C11b MoSi$_{2}$ with P substituted on Mo sites at the (114)[1$\bar{1}$0] symmetric tilt grain boundary, Mo-site substitution, d = 2.2 Å from the GB plane, GB area per solute 0.81 nm²
functional: r²SCAN
remark: not checked against measurements
impurity segregation energy with respect to a substitutional lattice site in bulk MoSi$_{2}$ (negative if bound): -2.55 eV